Simulation summary

Formula; Space group; Case; Functional; Remark; Result
(11-20)-oriented ZrMoN2 surface; P-6m2; 4.4 Å thick film; LDA; doubtful: it includes the strain energy of another functional's geometry; surface energy σ 2.80 J/m²
(110)-oriented HfZrN2 surface; P4/mmm; 9.1 Å thick film; GGA-PBE; -; vacuum work function 2.17 eV
Hf2ZrSnO8; Cm; -; LDA; -; CBM effective mass 0.67 m0
TiRuO4; -; thin film exposing the (010) face, thickness ≈ 13 Å, indexed as {110} in the underlying tetragonal cell, S substituted for the outermost O; GGA-PBEsol; -; "mean nearest-neighbour (NN) spacing 1.927 angstrom; height difference Δz between the highest and lowest atoms 13.77 angstrom; nearest-neighbour separation between a substitutional atom and the host film 2.200 angstrom"
InGa2Al3As6; Cm; -; HSE06@PBE; -; theoretical bandgap energy 1.60 eV
(11-20)-oriented CdZnSe2 surface; R3m; 6.2 Å thick film; AM05; doubtful: it includes the strain energy of another functional's geometry; surface energy σ 0.35 J/m²
(100)-oriented Sc3AlN4 surface; I4/mmm; 4.4 Å thick film; GGA-PBEsol; -; surface energy σ 1.18 J/m²
Ge4SSeTe2; Pm; -; LDA; doubtful: it includes the strain energy of another functional's geometry; formation energy from the elements -0.14 eV atom⁻¹
Pt2GeSi; P2_1/m; -; r²SCAN; -; average volume per atom 15.8 Å^3/atom
TaWS3Se; P3m1; neutral Se vacancy, 24-atom cell; r²SCAN+D3(BJ); doubtful; D(E) averaged from about 0.4 eV below to about 0.4 eV above EF 0.382 states/eV per atom
Co; Fm-3m; (110) surface, 20.0 Å film; GGA-PBE; -; "mean nearest-neighbour (NN) spacing 2.445 angstrom; geometric slab thickness excluding atomic radii 18.42 angstrom; minimum distance between any two atoms 2.363 angstrom"
(11-20)-oriented NaBiS2 surface; R-3m; 6.1 Å thick film; revPBE; -; CBM depth below vacuum 3.83 eV